HSE06 hybrid DFT gives ordered Hf1.5Zr0.5O (space group No. 74) a calculated bandgap energy of 0.0 eV.
r2SCAN+SOC gives W substituting for Al in Nb2AlC MAX phase (space group P63/mmc) (1 in 8) (remark: doubtful) an energy of substitution of 2.2 eV.
WC predicts that W at a substitutional site in nickel (Ni) (doped with 12.5% tungsten) has a density of states N(E) averaged over approximately E_F ± 0.4 eV of 1.202 states/eV per atom, a spin polarization near the Fermi level of -21.09 %, a total spin moment m_s of the cell of 1.32 μ_B and a highest spin magnetic moment among all atomic sites of 0.663 μ_B.
DFT (PBEsol) predicts that inverse Heusler CoFe2Si (110) (space group No. 216) (5.9 Å thick) has a γ_surf of 2.6 J/m^2.
DFT (PBEsol) gives a substitutional Sr impurity at the Y site (14-fold site) in Rh4ZrY3 (space group No. 123) (site fraction 1/12) an energy of substitution of 1.4 eV.
DFT (PBEsol) gives Sn6Au3Pd (11-20) (space group No. 156) (6.8 Å thick) a density of states N(E) averaged over approximately E_F ± 0.2 eV of 0.442 states/eV per atom.
vdW-DF-C09 gives ordered PdSe0.25S1.75 (space group No. 156) a calculated bandgap energy of 0.0 eV.
DFT (PBEsol) gives neutral Ga on the Sb site (site 2 of 6) in ordered In0.875Ga0.125Sb (space group No. 25) (supercell size: 32 atoms, reference: pure elements) (remark: doubtful) an E_form of 1.1 eV.
HSE06 hybrid DFT predicts that a substitutional Al impurity at the Ge site (next to 6 Fe and 3 Ta) in FeTaGe (space group No. 189) (doped with 11.1% aluminum) (remark: doubtful: the cells may be in different spin or electronic states, so their differences needn't come from the stated change) has a density of states N(E) averaged over approximately E_F ± 0.4 eV of 0.503 states/eV per atom and a total spin moment m_s of the cell of 19.62 μ_B.
HSE06 hybrid DFT gives S substituting for N (next to 1 Ge and 2 Si) in GeSiN2O (space group Pmm2) (1 in 16) an energy of substitution of 2.5 eV.
r2SCAN meta-GGA predicts that Fe2ThSi2 (100) (space group No. 139) (6.0 Å thick) (remark: doubtful: it includes the strain energy of another functional's geometry) has a γ_surf of 2.2 J/m^2.
DFT (PBEsol) predicts that a neutral In vacancy (site 1 of 2) in Co3Ni3In2 (space group Amm2) (32-atom cell) has a density of states N(E) averaged over approximately E_F ± 0.4 eV of 1.284 states/eV per atom, a spin polarization near the Fermi level of -61.56 %, a total spin moment m_s of the cell of 20.54 μ_B and a highest spin magnetic moment among all atomic sites of 1.632 μ_B.
HISS predicts that ordered PdIn0.5Al0.5 (110) (space group No. 123) (8.6 Å thick) has a calculated bandgap energy of 0.0 eV.
MACE-MPA-0 (machine-learned potential) predicts that NiCu3Te4 (space group No. 215) has a mean atomic volume of 26 A^3/atom.
HSE06 hybrid DFT predicts that a substitutional Cl impurity at the Br site in InBa3Se4Br (space group No. 69) (site fraction 1/4) has an energy of substitution of -0.4 eV.
r2SCAN meta-GGA gives InMg2Ba6 (100) (space group No. 69) (12.1 Å thick) a density of states N(E) averaged over approximately E_F ± 0.2 eV of 1.037 states/eV per atom.